1. YPt6Cu6 [Immm, orthorhombic]: r2SCAN meta-GGA number of electrons in occupied 4d states per Y atom 2.0, Y 4d-band center vs. EF (occupied states) -3.23 eV, number of electrons in occupied 5d states per Pt atom 9.2, Pt 5d-band center vs. EF (occupied states) -3.01 eV, number of electrons in occupied 3d states per Cu atom 9.7, Cu 3d-band center vs. EF (occupied states) -2.69 eV
2. BaSnP2 [I-42d, tetragonal]: r²SCAN+rVV10 Bader partial charge averaged over Ba sites 1.40 e, Bader partial charge averaged over Sn sites 0.96 e, Bader partial charge averaged over P sites -1.18 e
3. SrCrThN4 [P21/m, monoclinic]: r2SCAN meta-GGA volume per atom 16 Å3/atom
4. ScVP [P4/nmm, tetragonal]: r2SCAN meta-GGA reflectance dip wavelength 480 nm, dip reflectivity R_dip 43 %